[optB88-vdW on rev-vdW-DF2 geometries] clean Cu(111), ordered monolayer of the carboxylic acid C19H38O2 (R-COOH → RCOO* + ½ H2, R = octadecyl), packing density 4.55 molecules/nm², 1 per supercell (remark: not checked against measurements; noisy by about 0.05 eV): work function of the uncoated surface = 5.08 eV